HSE06 predicts that a neutral O interstitial in AgBiW2O8 (space group C2/m) (24-atom cell) has a calculated widest gap near the Fermi level of 3.750 eV and a calculated gap between filled and empty levels of 3.750 eV.

r²SCAN50 gives tetragonal BrF4K (space group No. 140) a calculated widest gap near the Fermi level of 8.614 eV and a calculated gap between filled and empty levels of 8.614 eV.

LAK gives Ga substituting for Al in Al2BiSbO8 (space group Cmmm) (1 in 4) a calculated widest gap near the Fermi level of 1.381 eV and a calculated gap between filled and empty levels of 1.116 eV.

HSE06 gives Ga(Si) in monoclinic KLaSe4Si (space group No. 4) (1 out of 4) a calculated widest gap near the Fermi level of 2.396 eV and a calculated gap between filled and empty levels of 0.000 eV.

HSE06 gives Ge(Ta) in wolframite InO4Ta (1 out of 4) a calculated widest gap near the Fermi level of 3.717 eV, a calculated gap between filled and empty levels of 0.638 eV, a net spin moment of the cell of 1 μB and a largest spin moment on one atom of 0.369 μB.

TPSSh predicts that Sb substituting for Se in NaAlSe2 (space group C2/c) (1 in 16) has a calculated widest gap near the Fermi level of 1.715 eV, a calculated gap between filled and empty levels of 0.950 eV, a net spin moment of the cell of 1 μB and a largest spin moment on one atom of 0.455 μB.

PBEsol predicts that Co(Zn) in tetragonal F2Sr2Te2Zn (space group No. 115) (1 out of 4) (remark: doubtful) has a calculated widest gap near the Fermi level of 0.727 eV.

HISS gives C(N) (site 6 of 8) in monoclinic N6Zn (space group No. 5) (doped with 8.33% carbon) (remark: doubtful) a calculated widest gap near the Fermi level of 3.369 eV.

r²SCAN+rVV10 predicts that tetragonal GeLa2MoO8 (space group No. 82) has a calculated widest gap near the Fermi level of 2.875 eV and a calculated gap between filled and empty levels of 2.875 eV.

HSE06 predicts that Te(S) (site 1 of 8) in monoclinic ordered Cd0.75Zn0.25S (space group No. 6) (doped with 6.25% tellurium) has a calculated widest gap near the Fermi level of 1.907 eV and a calculated gap between filled and empty levels of 1.907 eV.

HSE06 gives Pt(Co) in cubic CoSbTh (space group No. 216) (1 out of 8) a calculated widest gap near the Fermi level of 1.077 eV and a calculated gap between filled and empty levels of 0.000 eV.

HSE06+D3(BJ) gives neutral V(Hf) (next to 6 Se) in trigonal Hf2S3Se5Sn2 (space group No. 156) (36 atoms per supercell) (remark: doubtful: the moment doesn't fit the electron count, so bands are partly filled on this k-mesh) a calculated widest gap near the Fermi level of 0.384 eV, a calculated gap between filled and empty levels of 0.000 eV, a net spin moment of the cell of 1.5 μB and a largest spin moment on one atom of 0.181 μB.

r2SCAN predicts that neutral H(i) in monoclinic AlAs3In5Sb3 (space group No. 6) (24 atoms per supercell) has a calculated widest gap near the Fermi level of 0.307 eV and a calculated gap between filled and empty levels of 0.000 eV.

HSE06 gives neutral O(i) in tetragonal K3NiO2 (space group No. 136) (24 atoms per supercell) (remark: doubtful) a calculated widest gap near the Fermi level of 1.087 eV.

HSE06 predicts that neutral V(Si) (site 2 of 3) in a sheet of AsSi (36 atoms per supercell) has a calculated widest gap near the Fermi level of 0.958 eV and a calculated gap between filled and empty levels of 0.885 eV.

HSE06 predicts that Al(Co) in rhombohedral CoO6PtSr3 (space group No. 167) (1 out of 4) (remark: doubtful: the result may have an error that comes from the set-up or the analysis) has a calculated widest gap near the Fermi level of 1.080 eV.

SCAN gives In(Ge) (site 2 of 5) in monoclinic Ge5Se3SnTe3 (space group No. 8) (doped with 6.67% indium) a calculated widest gap near the Fermi level of 0.243 eV and a calculated gap between filled and empty levels of 0.000 eV.

LDA gives a neutral Te vacancy in HgTeSe2 (space group C2/m) (36-atom cell) a calculated widest gap near the Fermi level of 0.383 eV and a calculated gap between filled and empty levels of 0.000 eV.

HISS predicts that triclinic BrCuI3In (space group No. 1) has a calculated widest gap near the Fermi level of 3.047 eV and a calculated gap between filled and empty levels of 3.047 eV.

DSH gives As substituting for Nb in palmierite-type Ba3Nb2O8 (space group R-3m) (1 in 4) a calculated widest gap near the Fermi level of 7.810 eV and a calculated gap between filled and empty levels of 7.810 eV.

HSEsol gives neutral Se(S) (site 4 of 5) in a sheet of GeS5Se5Sn4 (30 atoms per supercell) a calculated widest gap near the Fermi level of 1.336 eV and a calculated gap between filled and empty levels of 1.336 eV.

Experimentally, undoped Sc2Se3 (Fddd) has a band gap of 2.13 eV. r²SCAN+rVV10 predicts that Pb(Sc) (site 1 of 2) in monoclinic Sc2Se3 (space group No. 15) (1 out of 12) has a calculated widest gap near the Fermi level of 1.108 eV and a calculated gap between filled and empty levels of 0.000 eV.

GW (G0W0@r²SCAN) predicts that neutral V(O) (next to 3 Co and 1 Ti) in orthorhombic Co2O4Ti (space group No. 74) (28 atoms per supercell) (remark: not the ground state) has a calculated widest gap near the Fermi level of 0.536 eV and a calculated gap between filled and empty levels of 0.536 eV.

HSE06 gives As(Si) (site 1 of 7) in orthorhombic Si13Sn (space group No. 44) (1 out of 26) a calculated widest gap near the Fermi level of 0.445 eV and a calculated gap between filled and empty levels of 0.000 eV.

HSE06 gives Sr(Ti) in tetragonal O3PbTi (1 out of 8) a calculated widest gap near the Fermi level of 3.117 eV and a calculated gap between filled and empty levels of 0.000 eV.

HSE06 predicts that neutral Cr(Li) in a sheet of Br4CrLi (36 atoms per supercell) (remark: doubtful) has a calculated widest gap near the Fermi level of 1.522 eV and a calculated gap between filled and empty levels of 1.522 eV.

DD-r²SCANH predicts that Cr substituting for Mg in MgMoN2 (space group P63/mmc) (1 in 8) (remark: doubtful: the run may have ended in a false, metastable or unconverged electronic or spin state) has a calculated widest gap near the Fermi level of 0.367 eV.

In the lab, undoped MgP2Si (chalcopyrite, I-42d) shows a band gap of 2.03 eV. r²SCANh predicts that Ir(Mg) in chalcopyrite MgP2Si (space group No. 122) (1 out of 10) (remark: doubtful: the run may have ended in a false, metastable or unconverged electronic or spin state) has a calculated widest gap near the Fermi level of 0.642 eV, a calculated gap between filled and empty levels of 0.000 eV, a net spin moment of the cell of 1 μB and a largest spin moment on one atom of 0.407 μB.

RS-DDH predicts that Te(Se) in trigonal Hf2PtS5Se (space group No. 156) (1 out of 4) has a calculated widest gap near the Fermi level of 0.570 eV and a calculated gap between filled and empty levels of 0.570 eV.

HSE06 gives neutral He(i) in durangite (AlAsFNaO4) (32 atoms per supercell) a calculated widest gap near the Fermi level of 5.995 eV and a calculated gap between filled and empty levels of 5.995 eV.

WC gives hexagonal BrLi10N3 (space group No. 187) a calculated widest gap near the Fermi level of 1.458 eV and a calculated gap between filled and empty levels of 1.458 eV.

HSE06 predicts that neutral S(i) in trigonal Cu3FrS2 (space group No. 164) (36 atoms per supercell) has a calculated widest gap near the Fermi level of 2.057 eV and a calculated gap between filled and empty levels of 0.872 eV.